PBE+D3 gives KSbO3 (Pnma) (remark: doubtful: the gap is so narrow that the bands may be crossed or inverted) a calculated smallest direct gap of 0.099 eV.

GFN1-xTB (tight binding) predicts that monoclinic Ti₃HfO₈ (No. 3) (ε_[001] = +1%, uniaxial) has a calculated smallest direct gap of 1.779 eV.

PBE gives Bi2FeAlO6 (R3) (+2.4% uniaxial strain along [1-100], other dimensions held) (remark: not the ground state) a maximum atom-resolved spin moment of 3.925 μ_B, a strain energy per atom of 4.300 meV per atom and a σ (uniaxial, tension positive) of 4.950 GPa.

PBE gives Heusler YAu2In (Fm-3m) a N(E) within ~0.2 eV of E_F of 0.426 states/eV per atom, an average Fermi velocity of 8.307 10⁵ m/s, an unscreened plasma energy averaged over polarisation directions of 6.157 eV and an orientationally averaged ρλ figure of merit of 11.86 10⁻¹⁶ Ω m².

r²SCAN gives a 2D sheet of antimony phosphide (SbP) an ionization potential of 4.1 eV.

rev-vdW-DF2 predicts that TiSSe (P63mc) has a V/N of 21 Å^3/atom.

PBE gives rhombohedral IGZO (InGaZnO₄) (No. 160) ((0001) biaxial strain, ε = -1.6%) a V/N of 12 Å^3/atom.

PBEsol predicts that hexagonal Be₂Na₂AsSb (No. 187) has an a-axis lattice constant of 3.991 Å, a cell length c of 9.017 Å, a ρ of 3.480 g cm⁻³ and an average nearest-neighbor distance of 2.591 Å.